First-principles data

WMoN₂ (tungsten molybdenum nitride) [P3m1], ordering with P3m1 symmetry, 6% of pairs unlike / PBE (remark: doubtful: it includes the strain energy of another functional's geometry) / configurational energy relative to the ordered P3m1 structure containing 12% unlike pairs 3.506 meV per atom